crystal & symmetry & system & functional & remark & computed VBM–CBM gap [eV] & measured \\
\hline
hexagonal Mn$_{3}$Ga & No. 194 & (10$\bar{1}$0) surface plane, 8.8 Å slab & DFT-r2SCAN & not the ground state & 0.00 & bulk Mn3Ga (tetragonal DO22, I4/mmm): band gap 0 eV (a metal, no gap) \\
tetragonal Nb$_{3}$Au & No. 123 & (110) surface plane, 7.1 Å slab & optB88-vdW & - & 0.00 & bulk Nb3Au (A15, Pm-3n): band gap 0 eV (a metal, no gap) \\
monoclinic CuInSTe & No. 9 & - & HSE03 & - & 0.95 & - \\
Ni7In3 & C2/m & - & r²SCAN-L & - & 0.00 & - \\
orthorhombic Ni$_{8}$Sn$_{2}$Sb & No. 71 & - & rev-vdW-DF2 & - & 0.00 & - \\
orthorhombic TiGeTe$_{4}$ & No. 36 & - & HISS+SOC & - & 0.83 & - \\
monoclinic TiWO$_{5}$ & No. 8 & (010) surface plane, 5.7 Å slab & DFT-HSE06 & - & 3.02 & - \\
tetragonal Ca$_{7}$PbO$_{4}$Po$_{4}$ & No. 121 & - & DFT-HSE06 & - & 2.46 & - \\
plumboselite (Pb$_{3}$SeO$_{5}$) & No. 36 & atomically thin sheet, 1-layer & DFT (LDA) & - & 3.07 & - \\
rhombohedral YHBrI & No. 160 & - & LDA+SOC & - & 2.74 & - \\
hexagonal Hf$_{6}$CuTe$_{2}$ & No. 189 & (10$\bar{1}$0) surface plane, 19.5 Å slab & DFT-HSE06 & - & 0.00 & - \\
Sc3Zr & - & (0001) film, about 8 Å thick, with Y for the outermost Sc & DFT-HSE06 & - & 0.00 & - \\
HfTa2Se6 & C2/m & sheet, 2 layers & r²SCAN+D3(BJ) & - & 0.00 & - \\
hexagonal K$_{2}$NaBi & No. 194 & (10$\bar{1}$0) surface plane, 9.8 Å slab & DFT-HSE06 & - & 0.27 & - \\
monoclinic NbSnS$_{2}$Se$_{2}$ & No. 12 & - & HSE06+D3(BJ) & - & 0.00 & - \\
LaO3 & Cmcm & (001) surface, 10.4 Å film & HISS & - & 0.00 & - \\
Ca4AgAu2Bi & R-3m & - & DFT-PBEsol & - & 0.00 & - \\
tetragonal MgHf$_{2}$Ir$_{3}$ & No. 123 & (101) surface plane, 15.0 Å slab & DFT-HSE06 & - & 0.00 & - \\
tetragonal CaAu$_{2}$GaGe & No. 129 & (100) surface plane, 6.4 Å slab & DFT-r2SCAN & - & 0.00 & - \\
triclinic ordered Sn$_{0.5}$Si$_{0.25}$Ge$_{0.25}$SSe & No. 2 & - & r²SCAN+rVV10 & - & 0.35 & - \\
orthorhombic YMoN$_{3}$ & No. 26 & (010) surface plane, 11.8 Å slab & DFT-PBEsol & - & 1.17 & - \\
orthorhombic ScAsTe & No. 62 & (010) surface plane, 3.9 Å slab & MS1 & - & 0.00 & - \\
tetragonal HfPd$_{5}$In$_{4}$ & No. 123 & (110) surface plane, 9.4 Å slab & r²SCAN+D3(BJ)-ATM+SOC & - & 0.00 & - \\
KTlCl4 & I41/a & - & WC & - & 2.01 & - \\